DFT results

* Ti5Nb3CN7 (Cm), Zr substituting for Ti (site 3 of 4), 1 in 10: optB88-vdW DOS near E$_{F}$ (about ±0.4 eV) 0.400 states/eV per atom
* Ti$_{3}$Ta$_{3}$Ge$_{4}$ (#5): HSE06 DOS near E$_{F}$ (about ±0.4 eV) 0.274 states/eV per atom
* Ba$_{2}$WInO$_{6}$ (#225), neutral O-site vacancy (VO), 30-atom cell: HSE06 DOS near E$_{F}$ (about ±0.4 eV) 0.280 states/eV per atom
* Co$_{3}$Sn$_{7}$ (#229), neutral Sn-site vacancy (VSn) (4-fold site), 40-atom cell: PBEsol DOS near E$_{F}$ (about ±0.4 eV) 0.463 states/eV per atom
* MoVS$_{3}$Se (#25), neutral Se antisite on the S site ($\mathrm{Se_{S}}$) (site 3 of 3), 24-atom cell: rVV10 DOS near E$_{F}$ (about ±0.4 eV) 0.582 states/eV per atom
* ScAu5 (P-62m), Cu substituting for Au (next to 10 Au and 2 Sc), 1 in 30: r2SCAN DOS near E$_{F}$ (about ±0.4 eV) 0.483 states/eV per atom
* Sc$_{2}$BiS (#166), Se substitutional on S (SeS), 1 in 7: r2SCAN-L DOS near E$_{F}$ (about ±0.4 eV) 0.513 states/eV per atom
* La$_{2}$Au$_{3}$Ag (#69), Hg substitutional on Au (HgAu) (site 1 of 2), 1 in 18: r2SCAN DOS near E$_{F}$ (about ±0.4 eV) 0.712 states/eV per atom
* Ba7Al10 (R-3m), neutral Ba vacancy (13-fold site), 34-atom cell: SG4 DOS near E$_{F}$ (about ±0.4 eV) 0.537 states/eV per atom
* NiAg$_{2}$Cu$_{4}$ (#107): r2SCAN+rVV10 DOS near E$_{F}$ (about ±0.4 eV) 0.434 states/eV per atom
* Hf$_{2}$NiAl$_{3}$ (#166), Zr substitutional on Hf (ZrHf), 1 in 8: PBEsol DOS near E$_{F}$ (about ±0.4 eV) 0.817 states/eV per atom
* Sc$_{5}$HfN$_{6}$ (#12): r2SCAN DOS near E$_{F}$ (about ±0.4 eV) 0.124 states/eV per atom
* Hf2TaRu (P4/mmm), Zr substituting for Hf, 1 in 16: HSE06 DOS near E$_{F}$ (about ±0.4 eV) 0.650 states/eV per atom
* NaTmS2 (R-3m), Zr substituting for Tm, 25% Zr: HISS DOS near E$_{F}$ (about ±0.4 eV) 0.178 states/eV per atom, electron spin polarization in an energy window around E$_{F}$ -89.47 %, net spin magnetic moment per cell 5 Bohr magnetons, largest atomic spin magnetic moment 1.956 Bohr magnetons
* A-site-ordered perovskite LaFe$_{4}$Cu$_{3}$O$_{12}$, neutral La antisite on the Cu site (LaCu), 40-atom cell: r2SCAN (remark: doubtful) DOS near E$_{F}$ (about ±0.4 eV) 0.228 states/eV per atom, electron spin polarization in an energy window around E$_{F}$ 23.87 %, net spin magnetic moment per cell 29.51 Bohr magnetons, largest atomic spin magnetic moment 3.487 Bohr magnetons
* ZrSi$_{2}$ (#15): MS-B86bl DOS near E$_{F}$ (about ±0.4 eV) 0.257 states/eV per atom
* TiNb2As (P1), neutral Nb vacancy (14-fold site), 32-atom cell: optB88-vdW DOS near E$_{F}$ (about ±0.4 eV) 0.902 states/eV per atom
* HoMn$_{2}$Si$_{2}$ (#139): HSE06 DOS near E$_{F}$ (about ±0.4 eV) 0.256 states/eV per atom, electron spin polarization in an energy window around E$_{F}$ -27.46 %, largest atomic spin magnetic moment 3.983 Bohr magnetons
* Zr2Rh2In (P4/mbm), neutral In interstitial, 30-atom cell: HSE06 DOS near E$_{F}$ (about ±0.4 eV) 0.498 states/eV per atom
* Y6Cu6TeSe2 (P-62m): LDA DOS near E$_{F}$ (about ±0.4 eV) 0.631 states/eV per atom
* Ti$_{5}$Rh$_{3}$ (#229), Co substitutional on Rh (CoRh), 1 in 12: r2SCAN DOS near E$_{F}$ (about ±0.4 eV) 1.060 states/eV per atom
* Zr$_{2}$Nb$_{2}$Pd (#139), neutral Zr-site vacancy (VZr), 25-atom cell: HSE06 DOS near E$_{F}$ (about ±0.4 eV) 0.694 states/eV per atom
* monoclinic BaBiO$_{3}$ (#12), Mn substitutional on Bi (MnBi) (site 1 of 2), 1 in 6: HSE06 DOS near E$_{F}$ (about ±0.4 eV) 0.099 states/eV per atom, electron spin polarization in an energy window around E$_{F}$ -16.69 %, net spin magnetic moment per cell 3.497 Bohr magnetons, largest atomic spin magnetic moment 3.040 Bohr magnetons
* Mg2Pt (I4/mcm), Al substituting for Mg, 1 in 16: r2SCAN DOS near E$_{F}$ (about ±0.4 eV) 0.306 states/eV per atom
* Mg3PdAl3Ge2 (P-62m), As substituting for Ge, 8.33% As: HLE17 DOS near E$_{F}$ (about ±0.4 eV) 0.237 states/eV per atom
* PtTiNb2S8 (P3m1), neutral Pt-on-S antisite (site 5 of 8), 36-atom cell: r2SCAN+D3(BJ)-ATM+SOC DOS near E$_{F}$ (about ±0.4 eV) 0.389 states/eV per atom
* Ti$_{3}$Ag (#129), Au substitutional on Ag (AuAg), 1 in 8: PBEsol DOS near E$_{F}$ (about ±0.4 eV) 1.149 states/eV per atom
* Zr$_{3}$Ti$_{4}$NiSi$_{8}$ (#6), neutral Ti-site vacancy (VTi) (7-fold site), 32-atom cell: OFR2 DOS near E$_{F}$ (about ±0.4 eV) 0.529 states/eV per atom
* PdP$_{3}$ (#204), B substitutional on P (BP), 1 in 24: PBEsol DOS near E$_{F}$ (about ±0.4 eV) 0.371 states/eV per atom
* Pt$_{3}$TeS$_{2}$Se$_{3}$ (#156), neutral Pt-site vacancy (VPt) (next to 3 Se and 3 Te), 36-atom cell: r2SCAN+D3(BJ) DOS near E$_{F}$ (about ±0.4 eV) 0.231 states/eV per atom
* Ti2VCN2 (I4/mmm), Ni substituting for V, 1 in 5: HLE17 DOS near E$_{F}$ (about ±0.4 eV) 0.461 states/eV per atom
* Hf$_{10}$PtSb$_{5}$ (#5), neutral Hf-site vacancy (VHf) (6-fold site), 32-atom cell: BLYP DOS near E$_{F}$ (about ±0.4 eV) 0.761 states/eV per atom